Computed values

Within rev-vdW-DF2, FePtSe (iron platinum selenide) (P-3m1, #164) (lattice parameters set to FeNiSe values) is found to have a reflectance (589 nm) of 61.08 %, a refractive index at a wavelength of 589 nm of 3.238, an Im(ñ) at 589 nm of 3.913, a refractive index at a wavelength of 193 nm of 1.775 and an Im(ñ) at 193 nm of 1.998.

intermetallic NbCo₂Sn (Fm-3m, #225) was studied in DFT-PBEsol, where its reflectance (589 nm) equals 52.83 %, its refractive index at a wavelength of 589 nm equals 4.480, its refractive index at a wavelength of 193 nm equals 1.967 and its Im(ñ) at 193 nm equals 2.244.